Mn at a Σ = 7 (0001) twist boundary in hcp Ru, one solute atom per 1.33 nm²
functional: r2SCAN
remark: not checked against measurements
free-surface segregation energy from a substitutional site in bulk Ru (negative if bound) (solute at its most stable site on either fracture surface): -0.70 eV